Relaxed structures from a DFT study of the recoil ejection of AlH from the surface of initially bare Al(111), then modified (added H: 7.3 per nm²)

They can include metastable forms, forms that only their symmetry keeps from distorting, and reference structures, such as a clean host or a free molecule. Many lattices were held, and may come from another functional. Learned potentials proposed many of the starting structures, and made any amorphous part.

A slab (60 Al and 6 H atoms), relaxed in r2SCAN with the first 24 atoms held:
66
Lattice="9.7696 0 0 -4.8848 8.4608 0 0 0 27.5" pbc="T T F"
Al 3.256 0 2
Al 8.141 0 2
Al 0.814 1.41 2
Al 5.699 1.41 2
Al -1.628 2.82 2
Al 3.256 2.82 2
Al 0.814 4.23 2
Al 5.699 4.23 2
Al -1.628 5.641 2
Al 3.256 5.641 2
Al -4.071 7.051 2
Al 0.814 7.051 2
Al 1.628 0 4.303
Al 6.513 0 4.303
Al -0.814 1.41 4.303
Al 4.071 1.41 4.303
Al 1.628 2.82 4.303
Al 6.513 2.82 4.303
Al -0.814 4.23 4.303
Al 4.071 4.23 4.303
Al -3.256 5.641 4.303
Al 1.628 5.641 4.303
Al -0.814 7.051 4.303
Al 4.071 7.051 4.303
Al -2.46 7.043 6.634
Al 2.426 1.403 6.694
Al 7.318 1.399 6.657
Al -0.004 2.804 6.677
Al 4.847 2.808 6.682
Al 2.427 4.225 6.672
Al 7.313 4.203 6.65
Al -0.009 5.6 6.672
Al 4.859 5.634 6.665
Al 2.433 7.036 6.681
Al -0.033 8.454 6.671
Al 4.878 8.459 6.704
Al 8.143 0.006 9.011
Al 5.712 1.426 9.003
Al -1.622 2.813 9.003
Al 5.71 4.242 8.992
Al -1.636 5.655 9.019
Al -4.046 7.055 9.038
Al 0.791 7.054 9.005
Al 3.232 0.001 9.102
Al 0.835 1.415 9.092
Al 3.238 2.831 9.091
Al 0.819 4.212 9.073
Al 3.218 5.613 9.073
Al 4.096 1.445 11.338
Al 8.913 1.413 11.327
Al -0.828 4.227 11.291
Al 4.057 7.074 11.28
Al 6.494 0.009 11.362
Al 6.514 2.831 11.36
Al 4.071 4.244 11.368
Al 1.611 5.627 11.371
Al 6.49 5.626 11.475
Al -0.805 7.057 11.475
Al 1.58 0.081 11.555
H 2.589 1.421 12.196
H 2.58 4.472 12.325
H -3.17 5.706 13.333
H -0.942 7.097 13.327
H -3.319 8.28 13.382
Al -2.45 7.027 14.025
H -2.405 7.032 15.608
